r2SCAN gives the 10 non-hydroxyl O atoms (those within 4 Å of the defect) at interstitial H (charge -1; as a hydroxyl; nearest metals Zn at 2.4 Å, Zn at 2.4 Å, Zn at 2.6 Å, Zn at 2.8 Å and Zn at 2.9 Å) in a-InZnO (In:Zn = 1:5) (remark: not checked against measurements; a learned potential made the glass; it may ionize in a larger cell; metals trap two of the electrons, and in HSE06 such forms are almost never as stable as charge +1; includes a lasting rearrangement of the glass; without the cell's charged background, about 0.2 eV higher per unit of positive charge) a site-averaged initial-state O 1s CLBE shift relative to the same sites without the defect of -0.04 eV.

LDA on r2SCAN+rVV10 geometries gives a shorted capacitor of wurtzite Al0.67Sc0.33N (0001) between Si-ended CoSi2(111) electrodes (8 cation planes thick, ordered alloy with zigzag chains of the rarer cation, fluorite-type CoSi2 strained to fit the film, abrupt single-domain model, polarized from bottom to top, with one N moved from the film's outermost layer into the electrode at the bottom interface, one per 83 Å², neutral cell) (remark: not checked against measurements; an electrode reconstructed) a ΔE for N transfer (film → electrode) of 2.73 eV.

r2SCAN+rVV10 gives (Sc, Nb):ZrO2, antipolar orthorhombic Pbca, Sc/(all cations) = 12.5%, Nb/(all cations) = 12.5% (zero stress, one Zr24Sc4Nb4O64 special quasirandom structure (SQS)) a Q_Bader(Sc), mean of 2.13 e, a Q_Bader(Zr), mean of 2.69 e, a Q_Bader(Nb), mean of 2.88 e and a Q_Bader(O), mean of -1.32 e.

a mean-field microkinetic model on optB88-vdW//rev-vdW-DF2 (worse than guessing on published processes) predicts that thermal ALD, film: Al3Ti, starting surface: Al3Ti(110), Al-terminated, pulse sequence: TiF4, AlI3, H2 (doses: 10 Pa for 2 s then 100 Pa for 10 s then 100 Pa for 10 s, with 5 s purges) (remark: this model missed its lab check; no growth of Al3Ti, with solid AlF3 favoured; that may be false, as this functional puts deposition too far uphill; the outcome rests on a by-product's vapour pressure, which is very unsure) has a net Al growth per cycle at 200 °C of 0.00 atoms/nm² and a net Ti growth per cycle at 200 °C of 0.00 atoms/nm².

optB88-vdW//rev-vdW-DF2 gives the dissociation of adsorbed Mo(CO)4 into adsorbed Mo(CO)3 and CO on the Si-terminated Mo3Si(110) surface (remark: the same calculation in rev-vdW-DF2 missed its lab check; no saddle, as the path falls straight to the products) a peak energy of the proposed reaction pathway with respect to the adsorbed reactant of 0.40 eV.

scalar-relativistic PBE0 predicts that an isolated pair of neutral Ne and As atoms (lowest electronic state found, relative to the separate atoms) (remark: not checked against measurements) has an E_int at R = 0.15 Å of 10967.7 eV, an E_int at R = 0.2 Å of 6328.1 eV, an E_int at R = 0.25 Å of 4049.9 eV, an E_int at R = 0.3 Å of 2661.2 eV, an E_int at R = 0.35 Å of 1804.4 eV and an E_int at R = 0.4 Å of 1262.3 eV.

PBE0-D3(BJ) on r2SCAN+rVV10 geometries predicts that the reaction Si-H + H2O → Si-OH + H2 of one molecule with one Si-H bond in Si44N62H26 supercell representing amorphous SiN:H with 20 at% H (for a single 1.48 Å bond judged typical, the attacked silicon binding hydrogen at 1.48 Å and three nitrogen atoms at 1.74, 1.75 and 1.78 Å, the leaving hydrogen binding 1 Si) (remark: not checked against measurements; the glass is a bond-switching model) has an energy of the molecular precursor state relative to the gas-phase molecule plus the empty glass of -0.66 eV.

HSE06 predicts that substitutional Pt on the Si site (PtSi) in 4H-silicon carbide in P63mc (at a hexagonal (h) Si lattice site, total spin moment 1 μB in the +1 charge state and 2 μB in the 0 charge state) (remark: the spin is unsure) has a (+/0) charge transition level above the VBM of 1.13 eV and a (+/0) charge transition level below the CBM of 2.01 eV.

transition-state theory on RPBE with r2SCAN+rVV10's prefactor gives a single Ru adatom on Cu(111) with 0.25 ML Si substituted into the top layer (remark: not checked against measurements; a lower site may have been missed; functionals disagree on its spin; the added element's arrangement is assumed; the prefactor is assumed, and may be tenfold off) an atomic exchange rate per path, adatom with surface atom, at 25 °C of 0.086 s⁻¹, an atomic exchange rate per path, adatom with surface atom, at 100 °C of 49 s⁻¹, an atomic exchange rate per path, adatom with surface atom, at 250 °C of 67000 s⁻¹ and an atomic exchange rate per path, adatom with surface atom, at 400 °C of 3.7e+06 s⁻¹.

ωB97M-V//r2SCAN+rVV10 gives an inhibitor layer of 1,3-dimethylimidazol-2-ylidene (bound by IMe + H* → C5H9N2*) on methyl-terminated amorphous SiO2 with residual OH (2.8 Si-CH3 and 1.4 OH per nm²), a model of SiOCH (1.45 nm² surface unit cell) (remark: r2SCAN+rVV10 missed its lab check on layers' densities and losses; one more molecule would fit; one patch of a glass that a learned potential made; the slab may have a lower form; this layer may not form) a mean reaction energy of the molecules added between 0 and 0.7 per nm² of -1.65 eV and a mean reaction energy of the molecules added between 0.7 and 1.4 per nm² of -0.87 eV.

ωB97M-V/C-PCM//B3LYP-D4 gives the aqueous reaction of the HF2⁻ ion with Y(OH)2(H2O)–OSi(OH)3 (a molecular model of yttrium silicate) to cleave the Y–O linkage (3 additional explicit water molecules, 1 M etchant, pathway in which the metal first binds the incoming group) (remark: this method missed its lab check; includes the metal's uptake of water; the metal may hold too few waters; forms with a further bridge, which can be much lower, were left out) a relative Gibbs energy of the pre-reactive complex (25 °C, separated reactants as zero) of -101.9 kJ/mol, a ΔG‡(TS1) vs. separated reactants (Y–F formation, 25 °C) of -97.1 kJ/mol, a G_rel of the 1st intermediate (intact bond, new metal-bound group other than H2O, T = 25 °C, referenced to separated reactants) of -135.7 kJ/mol, a ΔG(separated reactants → transition state 2) for forming the Y–F bond at 25 °C of -97.5 kJ/mol, a ΔG(separated reactants → Int2) at 25 °C, with the bond still intact and a new ligand other than water on the metal of -155.7 kJ/mol and a G(TS3, 2 H transfers) − ΣG(isolated reactants) at 25 °C of -135.8 kJ/mol.

harmonic transition-state theory on RPBE//rev-vdW-DF2 gives *HN(CH3)2 → *N(CH3)2 + *H on Mo5Si3(110) (Si-terminated) a lg(k_fwd/s⁻¹) at 200 °C of 7.3, a lg(k_fwd/s⁻¹) at 300 °C of 8.4, a lg(k_fwd/s⁻¹) at 400 °C of 9.2, a log10(k_rev/s⁻¹) at 300 °C, per site at unit coverages of 2.5 and a log10 of the reaction probability per incident gas molecule at 300 °C of -7.8.

r2SCAN gives an In atom (bonded to 5 O; to 6 O without the defect; 2.61 Å from the defect) at an O vacancy holding one H (charge -1; as H on metal; the missing O was bonded to 4 In; nearest metals In at 2.1 Å, In at 2.3 Å, In at 2.3 Å, In at 2.6 Å and Ga at 3.1 Å) in a-InGaO (In:Ga = 1:1) (remark: such values missed their lab check, which had only other elements; a learned potential made the glass; it may ionize in a larger cell; metals trap two of the electrons, and in HSE06 such forms are almost never as stable as charge +1) a QCC C_Q for In-115 of -334 MHz and an EFG asymmetry parameter η of 0.66.

LDA predicts that an anatase TiO2 supercell of 8 formula units with 1 Zn and 2 Sb substituting for Ti (most favorable arrangement found, P2 symmetry, no external stress, a ≤ b in the ideal anatase frame) (remark: not checked against measurements) has a cell parameter a of 3.787 Å, a cell parameter along the b axis of 3.787 Å, a c lattice parameter of 9.767 Å and a formula unit volume Vfu of 35.01 Å3.

B2GP-PLYP-D3(BJ)//ωB97X-D3(BJ) predicts that the gas-phase dissociative ionization e⁻ + GaMe(nBu) → Ga(nBu) + CH3⁺ + 2 e⁻ (remark: not checked against measurements) has a thermodynamic threshold (T = 0 K) of 11.20 eV.

RPBE gives the tantalum (110) surface with a quarter of its top-layer atoms replaced by zirconium (remark: the added element's arrangement is assumed) a work function Φ of 4.34 eV.